Calculated properties

Q: What does transition-state theory on rev-vdW-DF2//r²SCAN+rVV10 give for tricarbonyl(trimethylenemethane)ruthenium adsorbed on a full inhibitor layer of (tert-butyl)(dimethylamino)dimethylsilane (bound by SiMe2(tBu)(NMe2) + H* → SiC6H15* + C2H7N; 2.1 per nm²), less one molecule per cell, on non-crystalline SiO2 with 4.1 surface OH groups per square nanometer (1.45 nm² supercell) (remark: not checked against measurements; one patch of a glass that a learned potential made; the slab has a lower form; with estimated vibrations)?
A: The log10 of the rate constant of molecular desorption in s⁻¹ (150 °C) is 12.2.